Q: What does r²SCAN+rVV10 give for Li2HgSnTe4 [#121]?
A: The formation energy per atom is -0.55 eV atom⁻¹.

Task: estimate the r²SCAN+rVV10 result for CsTa2V4Sb6 [#12].
Answer: formation energy per atom -0.31 eV atom⁻¹

Q: What does r2SCAN give for NaCuSnTeSe [Pnma]?
A: The formation energy per atom is -0.53 eV atom⁻¹.

Task: estimate the r²SCAN+rVV10 result for NiSnF8 [C2/m].
Answer: formation energy per atom -2.10 eV atom⁻¹